{"formula": "the reaction Ir(cod)(Cp)* → Ir(Cp)* + cod* on Ir(100)", "case": "cod: 1,5-cyclooctadiene", "xc": "harmonic transition-state theory on rev-vdW-DF2", "remark": "this method missed its lab check on barriers; only an estimate, as no saddle converged", "decadic logarithm of the forward rate coefficient in s⁻¹ at 200 °C": -19.3, "decadic logarithm of the forward rate coefficient in s⁻¹ at 300 °C": -13.7, "decadic logarithm of the forward rate coefficient in s⁻¹ at 400 °C": -9.8, "log10 of the reverse rate coefficient in s⁻¹ per surface site at 300 °C, for unit coverages of the reacting species": -42.8, "log₁₀ of the surface reaction probability per collision from the gas phase at 300 °C": -15.8}
{"formula": "CHCHCH* + O* → CHCHC* + OH* on Rh(100)", "xc": "harmonic transition-state theory on RPBE//rev-vdW-DF2", "200 °C forward rate constant per site at unit coverages, log10(k/s⁻¹)": 5.0, "300 °C forward rate constant per site at unit coverages, log10(k/s⁻¹)": 6.3, "400 °C forward rate constant per site at unit coverages, log10(k/s⁻¹)": 7.2, "log10 of the reverse rate coefficient in s⁻¹ per surface site at 300 °C, for unit coverages of the reacting species": 7.6}